cubic HfTe2 in No. 227, In_{Hf} center, 1 in 16
functional: DFT-PBEsol
remark: doubtful
substitution energy: 2.4 eV

Li5TlIn in R3m, Sn substituting for Tl, 1 in 4
functional: DFT-r2SCAN
density of states within about 0.4 eV of the Fermi level: 0.285 states/eV per atom

antifluorite K2S(111), 8.6 Å film
functional: DFT-r2SCAN
electron affinity: 0.8 eV

rhombohedral GeSb2Se2Te2(11-20) in No. 166, 8.5 Å film
functional: PET-OMAD-S (machine-learned potential)
surface energy: 0.3 J/m2